Q: What does r2SCAN+rVV10//rev-vdW-DF2 give for an adlayer of C₂H₅ on the Al-terminated (110) surface of Al₃Ti (supercell area of 1.4 nm²) (remark: not checked against measurements)?
A: The mean reaction energy per adsorbate for forming the adlayer from CH₄(g) and H₂(g), at 0.7 nm⁻² is 1.36 eV, the mean reaction energy per adsorbate for forming the adlayer from CH₄(g) and H₂(g), at 2.9 nm⁻² is 1.29 eV, the mean reaction energy per adsorbate for forming the adlayer from CH₄(g) and H₂(g), at 4.3 nm⁻² is 1.27 eV, the mean reaction energy per adsorbate for forming the adlayer from CH₄(g) and H₂(g), at 5.0 nm⁻² is 1.31 eV, the mean reaction energy per adsorbate for forming the adlayer from CH₄(g) and H₂(g), at 5.7 nm⁻² is 1.36 eV and the mean reaction energy per adsorbate for forming the adlayer from CH₄(g) and H₂(g), at 6.4 nm⁻² is 1.41 eV.

Task: estimate the HISS result for an O vacancy near the interface of amorphous Al2O3 on amorphous InGaZnO4 (1.4 Å into the amorphous Al2O3 from interface 2) (remark: one site in one model; one charge is only metastable; a nearby site is lower; a lower state of another sort isn't counted; a lower structure may be missing; the same calculation in HSE06 missed its lab check).
Answer: defect level (+2/+1) above EV of a-InGaZnO₄ 5.13 eV and defect level (+2/0) above EV of a-InGaZnO₄ 4.22 eV

Task: estimate the r2SCAN meta-GGA result for an H atom (of a hydroxyl; nearest O at 0.992 and 1.69 Å; its O has Ga at 1.93 Å (which has 3 O), In at 2.62 Å (6 O)) at interstitial H (charge -1; as a hydroxyl; nearest metals Ga at 2.2 Å, Zn at 2.3 Å, Ga at 2.7 Å, Ga at 2.7 Å and In at 3.0 Å) in InGaZnO₄ (amorphous) (remark: such values missed their lab check, which had only other elements; a learned potential made the glass; metals trap two of the electrons, and in HSE06 such forms are almost never as stable as charge +1).
Answer: ²H quadrupole coupling constant C_Q 0.216 MHz and ηQ 0.07

Q: What does r2SCAN+rVV10//rev-vdW-DF2 give for a N(CH₃)₂ adsorbate layer on the Al-terminated (110) surface of γ-TiAl (supercell area of 1.37 nm²) (remark: not checked against measurements; the slab's lower magnetic state isn't used)?
A: The coverage-dependent average formation energy per adsorbate, θ = 0.7 nm⁻², relative to CH₄, NH₃ and H₂ in the gas phase is 1.16 eV, the coverage-dependent average formation energy per adsorbate, θ = 1.5 nm⁻², relative to CH₄, NH₃ and H₂ in the gas phase is 1.18 eV, the coverage-dependent average formation energy per adsorbate, θ = 2.2 nm⁻², relative to CH₄, NH₃ and H₂ in the gas phase is 1.24 eV, the coverage-dependent average formation energy per adsorbate, θ = 2.9 nm⁻², relative to CH₄, NH₃ and H₂ in the gas phase is 1.27 eV, the coverage-dependent average formation energy per adsorbate, θ = 3.7 nm⁻², relative to CH₄, NH₃ and H₂ in the gas phase is 1.35 eV and the coverage-dependent average formation energy per adsorbate, θ = 4.4 nm⁻², relative to CH₄, NH₃ and H₂ in the gas phase is 1.43 eV.

Q: What does r2SCAN+rVV10 give for the reaction Si-N + H2 → Si-H + H-N of one molecule with one Si-N bond in amorphous phase of Si₃N₄ (lowest value found among bonds of this type) (remark: this method missed its lab check on reaction energies; a learned potential made the glass; the attacked bond doesn't fully break)?
A: The product-state energy with the free molecule plus empty glass as the zero of energy (negative = more stable) is -0.38 eV.

Q: What does r2SCAN meta-GGA give for the Si-doped (11-24)[1-100] symmetric tilt GB in hcp Ru (Ru-site substitution at the site of greatest compression, GB area per solute 0.65 nm²) (remark: this method missed its lab check)?
A: The energy of the segregated solute minus that of the solute on a substitutional site in bulk Ru is -0.21 eV.

Q: What does HSE06 hybrid DFT give for oxygen interstitial (O_i) in a-In-Ga-Zn-O with In:Ga:Zn = 4:2:3 (site with a peroxide configuration at q = 0, O–Ga = 1.92 Å and O–Zn = 2.08 Å on one O, O–Zn = 1.94 and 1.99 Å on the other) (remark: a learned potential made the glass; not checked against measurements, and a related check on crystals missed; one site in one model)?
A: The (0/2-) transition level above the valence band is 1.44 eV.

Task: estimate the transition-state theory with Eckart tunneling on ωB97M-V//ωB97X-D3(BJ) result for the reaction BCl₃(g) + SiHCl₃(g) → BCl₂SiCl₃(g) + HCl(g) (remark: not checked against measurements).
Answer: high-pressure-limit log₁₀(reaction efficiency per collision) at 100 °C -32.2, high-pressure-limit log₁₀(reaction efficiency per collision) at 200 °C -26.5, high-pressure-limit log₁₀(reaction efficiency per collision) at 300 °C -22.7 and high-pressure-limit log₁₀(reaction efficiency per collision) at 400 °C -20.1

Task: estimate the HSE06 hybrid DFT result for interstitial Na in C (Fd-3m) (remark: the carriers may be the host's own; a lower state may be missing; a further charge may be stable; this method missed its lab check).
Answer: max. stable charge state q 1 e and q_min (lowest stable charge state) 0.00 e

Task: estimate the ωB97M-V//r2SCAN+rVV10 result for the reaction O-H* + AlMe3 → O-AlMe2* + CH4 (AlMe3 = trimethylaluminium) on amorphous HfO₂ with 6.7 OH per 100 Å² of surface (surface cell area 1.19 nm²) (remark: r2SCAN+rVV10 missed its lab check on barriers; one patch of a glass that a learned potential made).
Answer: activation energy from the adsorbed state 0.63 eV and ETS − E(separated reactants) -1.12 eV

Q: What does r2SCAN meta-GGA give for Si:ZrO₂, tetragonal P42/nmc, 12.5% cation-site substitution, dopants ordered into adjacent cation planes in turn perpendicular to the polar-phase c axis (Zr₂₈Si₄O₆₄ supercell, cell shape and volume relaxed to zero stress) (remark: not checked against measurements)?
A: The computed energy gap (counting any defect levels) is 4.48 eV.

Task: estimate the optB88-vdW//r2SCAN+rVV10 result for tricarbonyl(1,3-cyclohexadiene)ruthenium adsorbed on a full inhibitor layer of butanethiol (bound by BuSH → C4H9S* + ½ H2; 5.6 per nm²) on TiN (100), bare (surface cell area 1.78 nm²) (remark: not checked against measurements; its electronic state is in doubt; the reference layer relaxed to a lower form).
Answer: adsorption energy for molecular (undissociated) adsorption, negative if favorable -0.54 eV

Q: What does r2SCAN meta-GGA give for V_O in a-In-Ga-Zn-O (In:Ga:Zn = 3:1:2) (averaged over all O with 1 Ga and 3 Zn nearest neighbours) (remark: a learned potential made the glass; not checked against measurements)?
A: The energy relative to the average O site, charge +2 is 0.21 eV.

Task: estimate the PBE0-D3(BJ)//ωB97X-D3(BJ) result for an intermediate of the gas-phase ligand exchange HfF4 + AlH(CH3)2 → HfHF3 + Al(CH3)2F (singlet, with both the old and the new bonds) (remark: not checked against measurements).
Answer: enthalpy relative to the separated reactants at 298 K -119.4 kJ/mol

Q: What does r2SCAN meta-GGA give for an O atom (bonded to 4 In; 3.95 Å from the defect) at interstitial H (charge -1; as H on metal; nearest metals In at 1.9 Å, In at 2.0 Å, In at 2.8 Å, In at 2.8 Å and In at 3.3 Å) in In₂O₃ (amorphous) (remark: not checked against measurements; a learned potential made the glass; usually not the lowest form at this charge; without the cell's charged background, about 0.2 eV higher per unit of positive charge; with the core hole its sign may differ)?
A: The O 1s binding energy shift without final-state effects, relative to the O average in the defect-free film is -0.20 eV and the initial-state O 1s core-level binding energy shift relative to the same atom in the defect-free structure is -0.06 eV.

Task: estimate the optB88-vdW//rev-vdW-DF2 result for the surface reaction CH₃N(CH)CH₃* + O* ⟶ CH₃N(C)CH₃* + OH* on the W(110) slab (remark: the same calculation in rev-vdW-DF2 missed its lab check).
Answer: activation energy relative to the separately adsorbed reactants 1.23 eV

Q: What does PBEsol + Landauer transport give for zinc replacing ruthenium at a Σ5 (310)[001] symmetrical tilt boundary in CsCl-structured RuAl (with 1.18 solute atoms per square nanometre) (remark: the same calculation in r2SCAN missed its lab check on pure metals' clean boundaries; may not be converged)?
A: The increase in resistance-area product over the clean boundary is -0.2 fΩ m², the specific resistance is 2.05 fΩ m², the average reflection probability R is 72.9 % and the G/A (Landauer) is 0.3560 ×10¹⁵ S/m².

Q: What does ωB97M-V//ωB97X-D3(BJ) give for gaseous Mo(PH3) (name: (phosphine)molybdenum) (remark: a species has a lower, rearranged form)?
A: The GS spin multiplicity is 7.

Q: What does DD-RSH-CAM give for an interstitial Ti atom in hawleyite (CdS) (remark: a lower state may be missing; less sure for a partly filled d or f shell; this method missed its lab check)?
A: The (4+/3+) transition level above the valence band is 0.30 eV, the (4+/3+) transition level below the conduction band is 2.38 eV, the (3+/2+) triple donor level above the valence band is 1.29 eV and the (3+/2+) triple donor level below the conduction band is 1.39 eV.

Task: estimate the CCSD(T)//ωB97X-D3(BJ) result for electron-impact dissociative attachment of RuBr₄ gas forming RuBr₃ and Br⁻ (remark: not checked against measurements).
Answer: thermochemical threshold Eth(0 K) -1.23 eV

Task: estimate the transition-state theory on rev-vdW-DF2//r2SCAN+rVV10 result for the reaction MoF6 → MoF5* + F* at a full inhibitor layer of ethanol (bound by EtOH + OH* → C2H5O* + H2O; 3.4 per nm²), less one molecule per cell, on amorphous SiO₂ with 4.1 OH per 100 Å² of surface (10 Pa gas pressure, 1.45 nm² cell) (remark: not checked against measurements; a product has no bond to the surface, and might desorb; one patch of a glass that a learned potential made; the product can fall back, so it assumes a further step that takes 1 s; the slab has a lower form; with estimated vibrations).
Answer: log10(r_net / s⁻¹) per site at 250 °C, competing reactions neglected -8.2, log10(r_net / s⁻¹) per site at 400 °C, competing reactions neglected -8.8 and log10(r_net / s⁻¹) per site at 550 °C, competing reactions neglected -9.7

Q: What does ωB97X-D3(BJ) give for gaseous ZrCl2(OiPr)⁻ (singlet, anion of: dichloro(isopropoxo)zirconium)?
A: The ZPE correction is 2.714 eV.

Task: estimate the r2SCAN+rVV10 result for atomic I/Cu(111), clean surface (coverage of 1.14 nm⁻²).
Answer: E_def,surf 0.04 eV, interaction energy between the deformed adsorbate and the deformed surface -3.11 eV, non-local dispersion part of the adsorption energy -0.26 eV and change in vibrational zero-point energy (ZPE) due to adsorption 0.01 eV

Task: estimate the ωB97X-D3(BJ) result for gaseous P(vinyl)⁺ (doublet, rearranged, cation of: vinylphosphorus).
Answer: shortest P–C distance 1.709 Å

Q: What does HSE06 on r2SCAN geometries give for heavily boron-doped 3C-SiC (F-43m, doping concentration 3.0×10²¹ cm⁻³, 6.25% Si-site substitution) (neutral dopants arranged periodically, fixed undoped r2SCAN cell, without spin-orbit interaction) (remark: this method missed its lab check)?
A: The computed doping-induced band gap change between the host-like band edges is -0.090 eV.

Q: What does r2SCAN meta-GGA give for half-Heusler MgPdSb (remark: not checked against measurements)?
A: The Mg s-state weight in the summed PDOS at EF is 2 %, the Mg p contribution to the projected density of states at the Fermi level is 4 %, the Pd s-state weight in the summed PDOS at EF is 3 %, the Pd p contribution to the projected density of states at the Fermi level is 7 %, the Pd d-orbital share of the PDOS at EF is 23 % and the Sb s-state weight in the summed PDOS at EF is 3 %.

Q: What does ωB97M-V//ωB97X-D3(BJ) give for gaseous InH(NEt2)⁻ (anion of: (diethylamido)hydridoindium)?
A: The GS spin multiplicity is 1.

Task: estimate the HSE06 on r2SCAN+rVV10 geometries result for polar orthorhombic (Pca21) ZrO2 with Ga on 6.25% of the cation sites and F on 3.12% of the anion sites (stress-free, one quasi-random Zr30Ga2O62F2 cell, uniform polarization reversal through the tetragonal structure).
Answer: computed energy gap (at the transition state) 5.69 eV

Q: What does r2SCAN+rVV10 give for ZrO₂ in the centrosymmetric, antipolar orthorhombic Pbca structure (in-plane lattice fixed to the polar phase's (111) plane at 0% biaxial strain, most stable orientation of this phase)?
A: The average Bader charge of Zr is 2.69 e and the average Bader charge of O is -1.35 e.

Task: estimate the r2SCAN-D4/SMD//B3LYP-D4 result for the aqueous cleavage of the Hf-O bond of Hf(OH)3-OAl(OH)2(H2O) (a cluster model of doped or mixed HfO2) by H2O2 (keeping its O-O bond) (3 added explicit waters, c(etchant) = 1 mol/L, via initial addition of the new group to the metal) (remark: this method missed its lab check; includes the metal's uptake of water; the metal may hold too few waters; forms with a further bridge, which can be much lower, were left out).
Answer: ΔG(separated reactants → Int3, 25 °C) with the bond unbroken and a new metal-bound group other than H₂O -100.4 kJ/mol, G_rel of the 4th TS (Hf–O bond-breaking step, 25 °C, separated reactants as reference) -54.8 kJ/mol and ΔGPC relative to isolated reactants (T = 25 °C) -63.5 kJ/mol

Task: estimate the r2SCAN meta-GGA result for the complex formed by a N vacancy and a substitutional Sc impurity at the Ga site in GaN (M_tot = 1 μ_B at q = +2, M_tot = 0 μ_B at q = +1) (remark: one charge would lose its carrier to a band; this method missed its lab check).
Answer: (2+/+) double donor level above the valence band -0.12 eV and (2+/+) double donor level below the conduction band 2.49 eV

Q: What does PBEsol on HSE06 geometries give for Ga on Al's site in alpha-Al2O3 (R-3c) (charge -1, spin 1/2, about C3 symmetry, nucleus: Al with 6 O at 1.85 to 1.99 Å, 4.92 Å from the atom with the most spin, mean of 3 alike) (remark: this charge is never the stable one; the isotropic part lacks core polarization)?
A: The a_iso(²⁷Al) is 10.2 MHz and the ²⁷Al anisotropic hyperfine constant b (A∥ = a + 2b) is 0.17 MHz.